Computed values

crystal & symmetry & system & theory & result \\
\hline
C₃Si & No. 51 & biaxial ε_∥ = +1.5%, (001) plane & rSCAN & computed band gap 0.92 eV \\
Pb₃Te₂Br₂ & No. 12 & - & MS1 & conduction-band effective mass 0.23 m_0 \\